CaBF5 (Pmn21) by PBEsol → enthalpy of formation -3.30 eV/atom
Hf3Mo2C3N2 (I4/mmm) by PBEsol → enthalpy of formation -0.92 eV/atom
Ti2C (P-3m1) by r2SCAN → enthalpy of formation -0.75 eV/atom
V4ZnC2As (P-6m2) by RPA@r2SCAN → enthalpy of formation -0.47 eV/atom
BaZnSn3 (I4mm) by SevenNet-l3i5 (machine-learned potential) → enthalpy of formation -0.40 eV/atom
Ir3Cu5 (P4mm) by SevenNet-l3i5 (machine-learned potential) → enthalpy of formation 0.15 eV/atom
CoFe (C2/m) by SevenNet-0 (machine-learned potential) → enthalpy of formation -0.08 eV/atom
Li3AcBi2 (P-3m1) by SevenNet-l3i5 (machine-learned potential) → enthalpy of formation -0.69 eV/atom
Ca2LaRuO6 (C2/m) by PBEsol → enthalpy of formation -2.45 eV/atom
MgCdMo2O8 (P2) by r2SCAN → enthalpy of formation -2.23 eV/atom
Sr3Bi2Te6 (R-3m) by rev-vdW-DF2 → enthalpy of formation -1.05 eV/atom
Hf5Al4 (P63/mcm) by PET-OMat-S (machine-learned potential) → enthalpy of formation -0.33 eV/atom